DFT results

| compound | system | theory | remark | Bader atomic charge q(Ir) in the electronic ground state [e] | Bader charge on Ir in the core-hole state, including the charge of the hole [e] |
|---|---|---|---|---|---|
| bare Ir(111) surface | surface Ir atom (bonded to H and 9 Ir; 0.1 Å above the adsorbate-free surface's top heavy atom; one of 2 alike) beside the adsorbed product of the step H2 → H* + H* (H2 dissociates at a bond to H), surface concentration Γ = 0.98 nm⁻² | r2SCAN on r2SCAN+rVV10 geometries | the product may have lower forms | -0.02 | -0.21 |